Computed values

- RuRbCsCl4Br2 (I-4m2, No. 119): r2SCAN volume 30.5 Å³ per atom
- Ca2Ag4Al5 (Fmmm), Sn substituting for Al (site 3 of 3), 1 in 15: PET-OMat-S (machine-learned potential) substitution energy 0.17 eV
- Zn5Ag2Au5 (C2/m, No. 12), neutral V_Au (next to 2 Ag, 3 Au and 7 Zn), 36-atom cell: r2SCAN density of states within about 0.4 eV of the Fermi level 0.273 states/eV per atom
- IrRu3Hf4, (100)-oriented film, about 11 Å thick ({110} on the underlying cubic axes), with Pt for the outermost Ru: HSE06 density of states within about 0.2 eV of the Fermi level 0.288 states/eV per atom
- Ni2CoWMoSi4 (Cm, No. 8): r2SCAN transverse speed of sound in a polycrystal 3.149 km/s, elastic Debye temperature 437.3 K
- SnCoRuMn (F-43m, No. 216): N12 net moment 1.02 μB per atom
- Sn5Ge3Si4 (P1, No. 1): r²SCAN+SOC theoretical gap between filled and empty levels 0.000 eV
- In2S3 (I41/amd), Sb substituting for S (site 1 of 3), 1 in 24: PBEsol substitution energy 2.55 eV